| Crystal | Space group | Case | Functional | Remark | Result |
|---|---|---|---|---|---|
| tetragonal AlCu$_{5}$Ag$_{2}$ | I4/mmm, tetragonal | on the lattice of Ag2Zn5Al | LDA | - | density of states within about 0.2 eV of the Fermi level 0.261 states/eV per atom |
| Cd5SSe3Te | R3m | - | r2SCAN+rVV10 | - | theoretical band gap 0.36 eV |
| orthorhombic Cs$_{3}$FrBr$_{4}$ | Cmmm, orthorhombic | - | PBEsol+SOC | doubtful: it includes the strain energy of another functional's geometry | formation energy -1.87 eV per atom |
| LaAu4ZnIn | I-4m2 | - | HSE06 | - | bulk modulus 103 GPa |
| Hf3C2N | P-3m1 | - | PBEsol | - | resistivity times mean free path, ρλ (along c) 22.97 10⁻¹⁶ Ω m²; Poisson's ratio (Hill average) 0.192; longitudinal speed of sound in a polycrystal 6.305 km/s; transverse speed of sound in a polycrystal 3.895 km/s; elastic Debye temperature 558.8 K |
| TaGeP | P4/nmm | - | WC | - | volume 15.8 Å³ per atom |
| rhombohedral SrBaTe$_{2}$ | R$\bar{3}$m, rhombohedral | - | r²SCAN | without LO-TO splitting | highest zone-center phonon frequency 133 cm⁻¹ |
| orthorhombic Na$_{3}$Br$_{2}$Cl | Cmcm, orthorhombic | - | HSE06 | - | theoretical band gap 5.60 eV |
| In2Ga3P4As | R3m | - | PET-OMat-S (machine-learned potential) | without LO-TO splitting | highest zone-center phonon frequency 351 cm⁻¹ |
| PdCuAl2 | Fm-3m | - | GAM | - | volume 14.1 Å³ per atom |
| Ag2RbK3Sb2 | Pm | - | HISS | - | volume 35.9 Å³ per atom |
| trigonal Mg$_{2}$CaS$_{3}$ | P$\bar{3}$m1, trigonal | - | OFR2 | - | hole mass (harmonic mean over directions) 0.546 m_e |
| GaScSeTe2 | R-3m | - | optPBE-vdW | - | formation energy -0.78 eV per atom |
| orthorhombic ZnMg$_{2}$Cu$_{3}$Ir$_{6}$ | Cmm2, orthorhombic | - | PET-OMAD-S (machine-learned potential) | - | shear modulus (Hill average) 104.7 GPa; Young's modulus (Hill average) 261.8 GPa; highest zone-centre vibration of the computed cell 331.4 cm⁻¹; energy of mixing from Ir2CuZn and Ir2CuMg in the P4mm structure -9.840 meV/atom; Poisson's ratio (Hill average) 0.250; longitudinal speed of sound in a polycrystal 4.646 km/s |
| NiSbO2 | C2221 | +3% uniaxial strain along [100] | r²SCAN | - | net magnetic moment 0.26 μB per atom |
| orthorhombic InScN$_{2}$ | Pmn2$_{1}$, orthorhombic | - | PBEsol | - | lowest optical phonon at the zone centre (negative if imaginary) 97.46 cm⁻¹; mean electronic relative permittivity 6.959; long-wavelength refractive index (mean over directions) 2.638 |
| rhombohedral Ba$_{3}$Sb$_{2}$O$_{8}$ | R$\bar{3}$m, rhombohedral | - | HSE06+BSE | - | binding energy of the lowest direct exciton 0.954 eV; energy of the lowest bright exciton 4.012 eV; refractive index at 589 nm with excitons 1.941 |
| rhombohedral VAuS$_{2}$ | R$\bar{3}$m, rhombohedral | - | PBEsol | - | density 8.014 g/cm³; mean distance to the nearest neighbour 2.325 Å; lattice constant a 3.139 Å; lattice constant c 22.73 Å; mean distance from the V site to its 6 nearest neighbours 2.321 Å |
| orthorhombic NbHfCo$_{4}$Si$_{4}$ | Cmmm, orthorhombic | +2.4% uniaxial strain along [100] | MACE-MPA-0 (machine-learned potential) | - | energy relative to the unstrained cell 5.771 meV/atom; uniaxial stress, positive in tension 5.613 GPa |
| cubic Ba$_{3}$GeO | Pm$\bar{3}$m, cubic | - | PBEsol+D3 | - | volume 29.8 Å³ per atom |
| monoclinic Ni$_{3}$CoLa$_{4}$Ca$_{2}$ | Cm, monoclinic | -1% biaxial strain in the (001) plane | r2SCAN+SOC | - | volume 26.3 Å³ per atom |
| trigonal InBaP | P3m1, trigonal | - | PBEsol | - | bulk modulus 38 GPa |
| orthorhombic SiS$_{2}$ | - | +1.5% uniaxial strain along [100] | PET-MAD-S 1.6+D3(BJ) (machine-learned potential) | - | lowest optical phonon at the zone centre (negative if imaginary) 73.06 cm⁻¹ |
| orthorhombic AuNa$_{2}$KSe$_{2}$ | Pnnm, orthorhombic | - | r2SCAN50+SOC | - | theoretical smallest direct gap 5.876 eV |